Formula	Space group	Case	Method	E_vac − E_F [eV]	measured
cubic rhenium trioxide	Pm3̄m	(110) surface, terminated by a half-occupied layer of O over ReO	r2SCAN	6.42	ReO3 (Pm-3m): work function = 6.75 eV (polycrystalline thin film)
CuPdRhS4	Imma	(011) surface, ending in half a plane of Pd over Cu	r2SCAN	5.24	-
AuTe₂F	Cm	(201̄) surface, terminated by F over Te	r²SCAN+rVV10	6.72	-
Zr5Si2Te	I4/mcm	(001) surface, ending in 2 Zr over ZrSi2	r2SCAN	3.43	-
type-I clathrate Ba₄Au₃Si₂₀	-	(100) surface, terminated by Ba₃Au₂Si₄ over 2 Si	r2SCAN	3.25	-
LaYPt₂Ga₂	P3̄m1	(0001) surface, terminated by a half-occupied layer of La over PtGa	r2SCAN	2.04	-
MgIn8	I4/mmm	(100) surface, ending in half a plane of MgIn2 over 3 In	r2SCAN	3.86	-
Gd2Au5Al10Si2	I4/mmm	(001) surface, ending in half a plane of Gd over Au	r2SCAN	2.77	-
cubic antiperovskite MgNi₃C	-	(110) surface, terminated by MgNiC over 2 Ni	r2SCAN	3.92	-
TmNi₄Cd	F4̄3m	(111) surface, terminated by a half-occupied layer of Cd over 3 Ni	r2SCAN	4.24	-
Ti₂AlC	R3m	(101̄1) surface, terminated by Ti over Al	r2SCAN	3.09	-
Ba₂SmReO₆	Fm3̄m	(111) surface, terminated by Sm over Ba	r2SCAN	2.74	-
Rh2Sn	Pnma	(210) surface, ending in RhSn over Rh	r2SCAN	4.66	-
Y2RuPt	P4/mmm	(001) surface, ending in Y over Ru	r2SCAN	2.97	-
Ca6Ag16N	Im-3m	(211) surface, ending in 2 Ag over Ca2Ag2	r2SCAN	3.38	-
La2Ti3VO10	I-4m2	(001) surface, ending in O over La, O, O, Ti, O and V	r2SCAN	1.42	-
CmSi₂	I4₁/amd	(001) surface, terminated by Si over Cm	r2SCAN	4.55	-
Nd3Pt7Sb4	C2/m	(010) surface, ending in Nd3Pt7Sb4 over Nd3Pt7Sb4	r2SCAN	4.12	-
L12 Ni3Sn	Pm-3m	(110) surface, ending in half a plane of Ni over NiSn	r2SCAN	4.20	-
Au4In	C2/m	(001) surface, ending in In over Au	r2SCAN	4.36	-
IrO3	R-3c	(10-11) surface, ending in O over Ir	r2SCAN	6.49	-
PdCrO₂	R3̄m	(011̄2) surface, terminated by O over PdCr	r2SCAN	4.70	-
HfNbCoSi2	C2/m	(001) surface, ending in Hf over Co	r2SCAN	3.52	-
pyrochlore Ca₂Ir₂O₇	-	(111) surface, terminated by 3 O over O	r2SCAN	6.31	-